DFT results

BaAuAg (C2/m, No. 12) by SevenNet-l3i5 (machine-learned potential) -> volume 30.0 Å³/atom